DFT results

α-cristobalite SiO2(101) with 4.9 single silanols per nm², band of the antisymmetric N-H stretch of NH2 bonded to N and Ru (one mode per cell) at the reacting site after the step O-Ru(EtCp)* + N2H4 → O-Ru(NHNH2)* + EtCpH (earlier: Ru(EtCp)(dmpd) binds at O-H and loses dmpd as Hdmpd; dmpd = 2,4-dimethylpentadienyl), 1.6 nm² cell; GGA-PBEsol (remark: not checked against measurements; the product may have lower forms); surface-normal component of the infrared intensity per cell: 8.3 km/mol